compound & case & method & remark & thermodynamic transition level ε(0/-1) relative to the 4H-SiC valence band maximum [eV] \\
\hline
substitutional C on the Si site with added F near the SiO$_2$/4H-SiC{0001} interface & interface 1 (SiO$_2$ on the silicon face, (0001), of 4H-SiC), 0.8 Å into the 4H-SiC & HISS & one site in one model; one charge is only metastable; the same calculation in HSE06 missed its lab check & 4.66 \\